Calculations on polar orthorhombic (Pca21) ZrO2 with Sc on 6.25% of the cation sites and Ta on 6.25% of the cation sites (stress-free, one quasi-random Zr28Sc2Ta2O64 cell, lowest unconstrained path found for polarization reversal in 32 formula units) with HSE06 on r2SCAN+rVV10 geometries (remark: not checked against measurements) yield a ferroelectric switching barrier of 40.2 meV per formula unit.
Calculations on a Zn atom (bonded to 4 O at 1.91 to 2.07 Å) in amorphous InGaZnO4 (cooled at 270 K/ps) (defect-free, quenched sample 6) with r2SCAN with semicore states (remark: such values missed their lab check; a learned potential made the glass) yield a ⁶⁷Zn C_Q of -15.7 MHz.
With hybrid DFT (HSE06), we obtain for a vacancy paired with a vacancy in diamond cubic Si (charge -1, spin 1/2, about Cs symmetry, nucleus: Si with 3 Si at 2.34 to 2.35 Å, 5.89 Å from the atom with the most spin) (remark: the ground state is unsure; may not be the lowest state of this charge; may be spin-contaminated; not the lowest state that a search found) a ∫(ρ↑ − ρ↓) dV over the atom's Voronoi cell of -0.466 electrons, a local s-channel spin population (PAW-sphere projection) of -0.038 electrons, a site-projected net spin of p character (PAW sphere) of -0.155 electrons and a d-orbital spin population in the atom's PAW sphere of 0.002 electrons.
With PBE0-D3(BJ)//ωB97X-D3(BJ), we obtain for the gas-phase dissociation AlH2Et → AlHEt + H (remark: not checked against measurements) a BDE at 0 K of 3.38 eV.
Calculations on PF2 on the Ni/Si-terminated NiSi(010) surface (b < a < c setting) with optB88-vdW//rev-vdW-DF2 (remark: the same calculation in rev-vdW-DF2 missed its lab check) yield an E_form (ref. HF(g), PH3(g), H2(g)) of -1.99 eV.
Calculations on the reaction O-H* + Ru(acac)3 → O-Ru(acac)2* + Hacac (Ru(acac)3 = tris(acetylacetonato)ruthenium) at a full inhibitor layer of (dimethylamino)trimethylsilane (bound by SiMe3(NMe2) + H* → SiC3H9* + C2H7N; 0.7 per nm²) on methylated amorphous SiO2 with 2.8 × 10¹⁴ Si-CH3/cm² and 1.4 × 10¹⁴ OH/cm² (SiOCH model) (1.45 nm² cell, gas at 10 Pa) with transition-state theory on HSE06-D3(BJ)//r2SCAN+rVV10 (remark: not checked against measurements; one patch of a glass that a learned potential made; the separated products may be too high; the slab may have a lower form; with estimated vibrations) yield a kB T² d ln k_des/dT for the gaseous product at 250 °C of 0.62 eV and a common logarithm of k_des in s⁻¹ for the volatile product at 250 °C of 12.0.
With r2SCAN+rVV10, we obtain for Ga and Lu co-doped wurtzite AlN (12.5% and 12.5% of cation sites, respectively) (stress-free, one quasi-random Al36Ga6Lu6N48 cell) a static relative permittivity εr normal to c at constant strain of 8.64 and a static dielectric constant along c at fixed strain of 10.30.
Calculations on one HF molecule in borophosphosilicate glass (Si28B6P4O75, B:P:Si = 3:2:14) (at one cell's lowest site, centred 2.08 Å from the nearest atom of the undisturbed glass, closest contact H to O 1.31 Å, at rest) with r2SCAN+rVV10 (remark: the glass is a bond-switching model; for the intact gas, which may also react with the glass) yield a net AIM charge on the molecule of -0.06 e, a molecular bond length of 1.029 Å, a maximum host-atom displacement of 0.29 Å and a glass strain energy of 0.34 eV.
Calculations on an In atom (bonded to 5 O; 3.47 Å from the defect) at interstitial H (charge -1; as H on metal; nearest metals Zn at 1.7 Å, In at 1.9 Å, Zn at 2.3 Å, In at 2.7 Å and In at 3.3 Å) in a-InGaZnO (In:Ga:Zn = 3:1:1) with DFT (r2SCAN) (remark: not checked against measurements; a learned potential made the glass; usually not the lowest form at this charge; includes a lasting rearrangement of the glass; without the cell's charged background, about 0.2 eV higher per unit of positive charge; with the core hole its sign may differ) yield an initial-state In 1s core-level shift (CLS) from the mean In binding energy in the defect-free film of -0.28 eV and a ΔEB(In 1s, initial state) with respect to the same site in the defect-free cell of 0.03 eV.
Calculations on a nitrogen interstitial in 4H-SiC with DD-RSH-CAM (remark: a lower state may be missing; this method missed its lab check) yield an ε(+1/0) − Ev of 1.09 eV, an Ec − ε(+1/0) of 2.25 eV, an ε(0/−1) − Ev of 2.22 eV and an Ec − ε(0/−1) of 1.11 eV.
With r2SCAN+rVV10, we obtain for P21/c Hf0.5Zr0.5O2 co-doped with 12.5% La and 6.25% Ge on the cation sublattice, charge-compensated by vacancies on 3.12% of O sites (stress-free, one quasi-random Hf13Zr13La4Ge2O62 cell) an ECN(La) of 6.3, a d_mean(La), bond length of 2.391 Å, an ECN(Hf) of 6.5, a d_mean(Hf), bond length of 2.122 Å, an ECN(Zr) of 6.4 and a d_mean(Zr), bond length of 2.136 Å.
With r2SCAN + a Boltzmann size-effect model, we obtain for LuOs2Si2 (space group I4/mmm, tetragonal) ((001) top surface, current in that plane and perpendicular to [100], single crystal with fully diffuse surfaces) (remark: not checked against measurements; its bulk resistivity comes from a calculation that missed its lab check) a ρ(295 K) of a square wire, w = h = 5 nm of 49.6 μΩ-cm, a ρ(295 K) of a square wire, w = h = 10 nm of 35.1 μΩ-cm and a ρ(295 K) of a square wire, w = h = 20 nm of 27.8 μΩ-cm.
With PBE0-D3(BJ)//ωB97X-D3(BJ), we obtain for the gas-phase dissociative ionization e⁻ + TaCl5(thf) → TaCl5⁺ + THF + 2 e⁻ (thf: tetrahydrofuran) (remark: not checked against measurements) a 0 K thermochemical threshold energy of 11.18 eV.
With LC-ωPBE-D3(BJ)/SMD//B3LYP-D4 with no outer waters, we obtain for the aqueous conversion of C6H8O7 (singlet, protonated at alcohol O and carboxyl O ×3) to C6H8O7 (singlet, closed by a hydrogen bond from an acidic OH to another of its oxygens, protonated at alcohol O and carboxyl O ×3) (ligand, in any protonation state: citrate) (remark: not checked against measurements) a Gibbs energy change under standard-state conditions at 25 °C of 2.2 kJ mol⁻¹.
Calculations on one impact of a neutral 25 eV Ar atom on pristine tungsten (110) surface (incident along the normal, on a line that passes 0.87 Å from W at the top and 0.84 Å from W 2.1 Å below the top, slab at 0 K, depths below the host's highest atom, negative above it) with r2SCAN molecular dynamics (remark: one trajectory, not a mean) yield a potential energy change ΔV at 1.2 fs along the trajectory of -0.03 eV, a potential energy change ΔV at 7.1 fs along the trajectory of 0.00 eV, a potential energy change ΔV at 13 fs along the trajectory of 0.21 eV, a potential energy change ΔV at 19 fs along the trajectory of 1.28 eV, a potential energy change ΔV at 25.3 fs along the trajectory of 7.86 eV and a potential energy change ΔV at 30 fs along the trajectory of 16.57 eV.
Calculations on interstitial C in NiAl (space group Pm-3m) (most stable site, C taken from CH4 with release of H2) with PBEsol on rescaled r2SCAN geometries (remark: not checked against measurements) yield a solution energy E_sol excluding zero-point energy of 4.31 eV and a solution energy E_sol with r²SCAN ZPE of 3.77 eV.